Computed values

At the r2SCAN+rVV10 level, a surface Zr atom (bonded to 6 O, and to F of the adsorbate; 1.7 Å below the adsorbate-free surface's top heavy atom) beside reacted HF (split into F (on Zr) and H (on O)) on hydroxylated m-ZrO2(-111) at a bridging OH coverage of 4.5 nm⁻² (coverage 0.75 per nm²) (remark: other products may be lower) shows a minimum bond distance r_min(Zr–O) of 2.09 Å, a length of the longest zirconium–oxygen bond of 2.32 Å and a length of the Zr-F bond to the adsorbed species of 2.03 Å.